Calculated properties

Compound	Symmetry	System	Theory	Remark	Magnetic moment [μ_B/atom]
MnFe6	C2/m	under uniaxial strain of +3% in the [010] direction, other dimensions fixed	N12	not the ground state; doubtful	0.8
Ce2Pt4ZnAl3	P-4m2	-	LDA	-	0.1
CoAlF6	R-3	on the lattice of IrAlF6	PBEsol	-	0.5
TmCuGe	P6_3mc	under uniaxial strain of +2.4% in the [11-20] direction, other dimensions fixed	PBEsol	-	0.5
MoTaSeTe3	P3m1	-	LDA	-	0.0
Zr6FeZn5	Immm	-	HSE06	-	0.0
YMnCuSb2	I-4m2	-	HSE06	not the ground state	0.8
SrMn2Al9	P6/mmm	-	PBEsol	-	0.2
CrRhPtPd	P4mm	-1.5% equibiaxial strain in (100)	PBEsol	-	0.0
ZnMnSi	P4/nmm	-	r2SCAN	not the ground state	0.7
AuNdO2	R-3m	-	PBEsol+SOC	-	0.7
Ba2LaCoO6	Fm-3m	(001) biaxial strain, ε_∥ = +2%, ε_⊥ = 0	r2SCAN	-	0.2